DFT results

* bare (110) facet of IrO2, etch step *Ir + *OH + HCl(g) → *Ir-Cl + H2O(g) (HCl turning OH into H2O; once the site has reacted with 1 HCl), 1.20 nm² cell: RPBE//r2SCAN+rVV10 (remark: not checked against measurements; a better way to the gas may need less; its electronic state is in doubt; no saddle was found) overall barrier including desorption (largest rise from any state to a later one) 1.53 eV
* the aqueous cleavage of the Si-O bond of SiH2(SiH3)-OH (a cluster model of silicon) by HF2⁻, 3 further explicit waters, etchant at 1 mol/L, associative path: ωB97M-V/C-PCM//B3LYP-D4 (remark: this method missed its lab check) Gibbs free energy barrier at 25 °C (largest rise from the reactants or any preceding minimum) 57.9 kJ/mol, base-10 logarithm of the per-bond Eyring rate in s⁻¹ at 25 °C and an etchant concentration of 1 mol L⁻¹ 2.6